DFT results

Task: estimate the r2SCAN+SOC result for monoclinic Pd<sub>2</sub>ZnNa<sub>2</sub>O<sub>6</sub> [C2/m].
Answer: magnitude of the valence-band spin splitting 0.00 meV, VB spin-splitting coefficient α 0.00 eV Å, conduction-electron spin splitting 0.00 meV and spin-splitting parameter α of the conduction band 0.00 eV Å

Q: What does r2SCAN give for La3SbO7 [Cmcm]?
A: The average Bader volume of La is 18.6 Å3, the average Bader volume of Sb is 9.4 Å3 and the average Bader volume of O is 14.8 Å3.

Q: What does HSE06 give for Na3Ni2GaO6 [C2/m]?
A: The computed minimum vertical gap between the valence and conduction bands is 2.45 eV.

Task: estimate the r2SCAN result for Ba3AlSn3 [C2/m].
Answer: cell volume per atom 36 A^3/atom

Q: What does r2SCAN give for hexagonal In<sub>6</sub>Ag<sub>3</sub>Sr<sub>2</sub> [P-62m]?
A: The λ<sub>dip</sub> (reflectance) is 480 nm and the reflectivity at the dip is 57 %.

Q: What does r2SCAN give for monoclinic RuS<sub>3</sub>O<sub>9</sub> [Cc]?
A: The d<sub>NN</sub>(S–O) is 1.42 Å and the d<sub>NN</sub>(Ru–O) is 2.02 Å.

Q: What does r2SCAN give for monoclinic InRh<sub>6</sub>Ti<sub>5</sub> [P2/m]?
A: The mean Bader charge on titanium atoms is 1.46 e, the mean Bader charge on rhodium atoms is -1.27 e and the mean Bader charge on indium atoms is 0.35 e.

Task: estimate the r2SCAN+rVV10 shifted to the HSE06 gap result for C3H6N8Na2O4 [P-1].
Answer: real part of the refractive index at 589 nm with the electric field 21° off the a axis 1.45, 589 nm refractive index for polarization 24° off the c-axis 1.78 and refractive index at 589 nm for light polarized at 29° to b 1.84